First-principles data

1. CdI2 (P-3m1): r2SCAN with spin–orbit coupling hole-band spin splitting 0.00 meV, spin-splitting parameter α of the valence band 0.00 eV Å, spin-splitting energy ΔE (CB) 0.00 meV, conduction band spin splitting parameter α$_c$ 0.00 eV Å
2. monoclinic bismuth sulfide (BiS$_2$) (#12): r2SCAN with spin–orbit coupling hole-band spin splitting 0.00 meV, spin-splitting parameter α of the valence band 0.00 eV Å, spin-splitting energy ΔE (CB) 0.00 meV, conduction band spin splitting parameter α$_c$ 0.00 eV Å
3. orthorhombic K$_2$C$_3$O$_3$N$_3$H (#63): r2SCAN with spin–orbit coupling hole-band spin splitting 0.00 meV, spin-splitting parameter α of the valence band 0.00 eV Å, spin-splitting energy ΔE (CB) 0.00 meV, conduction band spin splitting parameter α$_c$ 0.00 eV Å
4. monoclinic Ba$_6$NPSb$_2$ (#14): r2SCAN with spin–orbit coupling hole-band spin splitting 0.00 meV, spin-splitting parameter α of the valence band 0.00 eV Å, spin-splitting energy ΔE (CB) 0.00 meV, conduction band spin splitting parameter α$_c$ 0.00 eV Å
5. orthorhombic rubidium sodium neptunium oxide (RbNa$_2$NpO$_5$) (#71): r2SCAN with spin–orbit coupling hole-band spin splitting 0.00 meV, spin-splitting parameter α of the valence band 0.00 eV Å, spin-splitting energy ΔE (CB) 0.00 meV, conduction band spin splitting parameter α$_c$ 0.00 eV Å
6. rhombohedral B$_2$O$_6$SnTl$_2$ (#166): r2SCAN with spin–orbit coupling hole-band spin splitting 0.00 meV, spin-splitting parameter α of the valence band 0.00 eV Å, spin-splitting energy ΔE (CB) 0.00 meV, conduction band spin splitting parameter α$_c$ 0.00 eV Å
7. monoclinic palladium tin sulfide (PdSnS$_4$) (#10): r2SCAN with spin–orbit coupling hole-band spin splitting 0.00 meV, spin-splitting parameter α of the valence band 0.00 eV Å, spin-splitting energy ΔE (CB) 0.00 meV, conduction band spin splitting parameter α$_c$ 0.00 eV Å
8. triclinic NaBaP$_3$O$_9$·3H$_2$O (#2): r2SCAN with spin–orbit coupling hole-band spin splitting 0.00 meV, spin-splitting parameter α of the valence band 0.00 eV Å, spin-splitting energy ΔE (CB) 0.00 meV, conduction band spin splitting parameter α$_c$ 0.00 eV Å
9. HgGeF3 (P-1): r2SCAN with spin–orbit coupling hole-band spin splitting 0.00 meV, spin-splitting parameter α of the valence band 0.00 eV Å, spin-splitting energy ΔE (CB) 0.00 meV, conduction band spin splitting parameter α$_c$ 0.00 eV Å
10. rhombohedral cesium bismuth sulfide (CsBiS$_2$) (#166): r2SCAN with spin–orbit coupling hole-band spin splitting 0.00 meV, spin-splitting parameter α of the valence band 0.00 eV Å, spin-splitting energy ΔE (CB) 0.00 meV, conduction band spin splitting parameter α$_c$ 0.00 eV Å
11. C14H8Cl2N2O4 (P-1): r2SCAN with spin–orbit coupling hole-band spin splitting 0.00 meV, spin-splitting parameter α of the valence band 0.00 eV Å, spin-splitting energy ΔE (CB) 0.00 meV, conduction band spin splitting parameter α$_c$ 0.00 eV Å
12. BaMgAsF (P4/nmm): r2SCAN with spin–orbit coupling hole-band spin splitting 0.00 meV, spin-splitting parameter α of the valence band 0.00 eV Å, spin-splitting energy ΔE (CB) 0.00 meV, conduction band spin splitting parameter α$_c$ 0.00 eV Å